Calculated properties

Crystal & System & Theory & Work function Φ [eV] \\
\hline
Ta2NbP3 & (10-10) surface slab, thickness ≈ 10 Å, indexed as {11-20} in the underlying hexagonal cell, Ti substituted for the outermost Ta & HISS+SOC & 4.01 \\